formula  functional  remark  binding energy of the free neutral atom to the sheet (positive if bound) [eV]
H adatom on a freestanding 2H-WSe2 monolayer  rev-vdW-DF2  the same atoms are lower as another defect; not checked against measurements  0.48